Calculated properties

| formula | space group | theory | result |
|---|---|---|---|
| TaFeNiPt | Pmmm | r²SCAN | largest on-site spin moment (sphere-integrated) 2.41 Bohr magnetons |
| MnGeS₃ | P2₁/c, No. 14 | r2SCAN+rVV10 | largest on-site spin moment (sphere-integrated) 4.20 Bohr magnetons; energy by which the best altermagnetic configuration is favored over the best non-altermagnetic one -31 meV per magnetic atom |
| Na₆FeBr₆Cl₂ | Fm3̄m, No. 225 | r2SCAN+U+rVV10 | largest on-site spin moment (sphere-integrated) 3.67 Bohr magnetons |
| MnB2O4 | P21/c | r2SCAN+U | largest on-site spin moment (sphere-integrated) 4.22 Bohr magnetons; mean spin-splitting energy over the uppermost 1 eV of the occupied bands 0.013 eV; avg. spin splitting (CBM to CBM + 1 eV) 0.009 eV; energy by which the best altermagnetic configuration is favored over the best non-altermagnetic one 0.6 meV per magnetic atom |
| Mn₂Rh₄Ir₃ | C2/m, No. 12 | r²SCAN | largest on-site spin moment (sphere-integrated) 3.63 Bohr magnetons |
| LaFeSi₂ | P1̄, No. 2 | r²SCAN | largest on-site spin moment (sphere-integrated) 1.98 Bohr magnetons |
| V6ZnAl | Amm2 | r²SCAN | largest on-site spin moment (sphere-integrated) 1.59 Bohr magnetons; energy by which the best altermagnetic configuration is favored over the best non-altermagnetic one -85 meV per magnetic atom |
| K₂Mn(SO₄)F₃ | Pbcn, No. 60 | r2SCAN+U | largest on-site spin moment (sphere-integrated) 3.26 Bohr magnetons; mean spin-splitting energy over the uppermost 1 eV of the occupied bands 0.000 eV; avg. spin splitting (CBM to CBM + 1 eV) 0.004 eV; energy by which the best altermagnetic configuration is favored over the best non-altermagnetic one 0.0 meV per magnetic atom |
| VCoAs | P21/m | r²SCAN | largest on-site spin moment (sphere-integrated) 1.74 Bohr magnetons |
| Cr₂GeC MAX phase | - | r²SCAN | largest on-site spin moment (sphere-integrated) 1.94 Bohr magnetons; energy by which the best altermagnetic configuration is favored over the best non-altermagnetic one -124 meV per magnetic atom |
| Ca5CuO6 | C2/m | r2SCAN+U | largest on-site spin moment (sphere-integrated) 0.67 Bohr magnetons |
| CuN₂F₂ | C2/m, No. 12 | r2SCAN+rVV10 | largest on-site spin moment (sphere-integrated) 0.76 Bohr magnetons |
| FeZn₂Al | I4/mmm, No. 139 | r²SCAN | largest on-site spin moment (sphere-integrated) 2.24 Bohr magnetons |
| NbVMn | Imma, No. 74 | r²SCAN | largest on-site spin moment (sphere-integrated) 2.16 Bohr magnetons; energy by which the best altermagnetic configuration is favored over the best non-altermagnetic one -156 meV per magnetic atom |
| SrCoNi₂ | R3̄m, No. 166 | r²SCAN | largest on-site spin moment (sphere-integrated) 1.95 Bohr magnetons |
| LiSrCoF₆ | P2₁/c, No. 14 | r2SCAN+U | largest on-site spin moment (sphere-integrated) 3.13 Bohr magnetons; energy by which the best altermagnetic configuration is favored over the best non-altermagnetic one -0.3 meV per magnetic atom |